Calculated properties

r2SCAN run on 4H-silicon carbide, Mg_Si–C_i complex, 4H polytype, charge -2, Cs symmetry, local vibrational mode: the 2nd highest of 3, mainly a stretch of Si-C (remark: may lie within the host's longitudinal optical band) finished: angle of the motion from the c axis (for the defect's C) = 54 degrees
r2SCAN run on gallium nitride, Al_Ga–F_i complex, charge +1, Cs symmetry, local vibrational mode: the 7th highest of 7, in a phonon gap finished: angle of the motion from the c axis (for the defect's Al) = 80 degrees